crystal & space group & case & method & remark & result \\
\hline
Ba4SO3 & P-43m & - & DFT-PBEsol & - & transverse speed of sound in a polycrystal 1.095 km/s; elastic Debye temperature 121.1 K \\
hexagonal Sc₂FeCo₃ & P6₃/mmc & - & PET-OMat-S (machine-learned potential) & without LO-TO splitting & highest zone-center phonon 300 cm-1 \\
monoclinic CsAuSe₃ (001) surface & C2/c & 10.6-Å-thick slab & DFT-r2SCAN & - & electron affinity 3.35 eV \\
monoclinic Pb₃SnSe₂Te₂ (010) surface & Cm & 8.8-Å-thick slab & DFT-HSE06 & - & ionization potential 4.90 eV \\
orthorhombic Co₅GaB₂ & Immm & - & HSEsol & doubtful: it relaxed to a cell whose proportions differ from the given one's by over 8% & density of states within about 0.4 eV of the Fermi level 0.208 states/eV per atom; spin polarisation near the Fermi level -12.88 %; largest spin moment on one atom 2.101 μB \\
cubic YbNi₄Au & F-43m & neutral nickel vacancy (VNi), pure-element reservoirs, 24-atom supercell & DFT-PBEsol & - & formation energy 1.33 eV \\
Cs2MgBr3Cl & Immm & - & DFT-r2SCAN & - & computed band gap 4.76 eV \\
tetragonal Na₂TlPO₄ & I-42m & - & DFT-r2SCAN & - & volume 14.5 Å³/atom \\
MgLaPd2Ga & I-4m2 & Si substituting for Ga, 1 in 5 & SG4 & - & substitution energy -0.09 eV \\
cubic BaCaZnIn & F-43m & - & DFT-PBEsol & - & lattice constant a 7.848 Å; density 4.914 g/cm³; mean distance to the nearest neighbour 3.398 Å; shortest distance between two atoms 3.398 Å \\
orthorhombic Au₃In (001) surface & Pmmn & 5.1-Å-thick slab & DFT-PBEsol & - & surface energy 0.64 J/m2 \\
cubic RuIr₃ (111) surface & Pm-3m & 11.0-Å-thick slab & TM & - & density of states within about 0.2 eV of the Fermi level 1.281 states/eV per atom \\
orthorhombic Ag₇Al₃ (110) surface & Pmm2 & 4.7-Å-thick slab & EAM (force field) & - & surface energy 0.95 J/m2 \\
monoclinic Y₃GeTe₂ & C2/m & - & vdW-DF3-opt1 & doubtful: it includes the strain energy of another functional's geometry & formation energy -1.38 eV/atom \\
LiCd2InTe4 & I-42m & Mg substituting for In, 1 in 4 & DFT-r2SCAN & - & substitution energy 0.03 eV \\
trigonal ZrTaCSn (11-20) surface & P-3m1 & 8.2-Å-thick slab & DFT-HSE06 & - & work function 3.73 eV \\